Computed values

Within RPBE//rev-vdW-DF2, *CH3C(C)O + *O → *CH2C(C)O + *OH on Mo(321) (remark: not checked against measurements) is found to have a ΔE_rxn (species adsorbed separately) of 0.71 eV.
the surface reaction SiH3SiH2SiH2_ads → SiH3SiH2_ads + SiH2_ads on NbSi2(10-12), Si termination was studied in RPBE//rev-vdW-DF2 (remark: not checked against measurements), where its ΔE_rxn (species adsorbed separately) equals -0.53 eV.
Within HSE06-D3(BJ)//r2SCAN+rVV10, the reaction O-H* + Si(nPr)Cl3 → O-Si(nPr)Cl2* + HCl (Si(nPr)Cl3 = trichloro(propyl)silane) on SiOCH, modeled as methylated amorphous SiO2 with 2.8 Si-CH3 and 1.4 OH per nm² (1.45 nm² periodic slab model) (remark: not checked against measurements; one patch of a glass that a learned potential made; the slab may have a lower form) is found to have a ΔE_rxn (separated reactants → adsorbed products) of -0.99 eV, an overall reaction energy, separated reactants to separated products of -0.67 eV and an energy of desorption of the volatile product of 0.32 eV.
Within r2SCAN+rVV10//rev-vdW-DF2, cleavage of SiCl3N(CH3)2* into N(CH3)2* and SiCl3* on PtSi(011) terminated by Si (axis convention b < a < c) (remark: not checked against measurements) is found to have a ΔE_rxn (species adsorbed separately) of -1.13 eV.
Within HSE06-D3(BJ)//r2SCAN+rVV10, the reaction N-H* + MoO2Cl2 → N-MoO2Cl* + HCl at a full inhibitor layer of CF3C2H4SH (bound by CF3C2H4SH + NH2* → C3H4SF3* + NH3; 3.4 per nm²) on amorphous Si3N4 with 4.3 NH2 and 4.3 NH per 100 Å² of surface (1.16 nm² periodic slab model) (remark: not checked against measurements; its edge-sharing tetrahedra may be unusually reactive; one patch of a glass that a learned potential made; the separated products may be too high; the slab has a lower form) is found to have an overall reaction energy, separated reactants to separated products of 0.75 eV.
the reaction Al(C2H5)(Cp)* → Al(C2H5)* + (Cp)* on Al/Ni-terminated NiAl(110) was studied in r2SCAN+rVV10//rev-vdW-DF2 (remark: this method puts whole depositions too far uphill), where its ΔE_rxn (species adsorbed separately) equals -0.34 eV.
the elementary step CH3CCHCCH2* → CH2CCHCCH2* + H* at the Al/Rh-terminated (110) surface of RhAl was studied in rev-vdW-DF2 (remark: not checked against measurements), where its ΔE_rxn (species adsorbed separately) equals -0.10 eV.
The reaction Et2S → C4H9S* + H* (by C-H scission; Et2S = diethyl sulfide) on clean Ru(0001) surface (1.01 nm² periodic slab model) was studied in rev-vdW-DF2//r2SCAN+rVV10 (remark: not checked against measurements), where its energy of the adsorbed products relative to the separated reactants, with surface annealing equals -2.41 eV.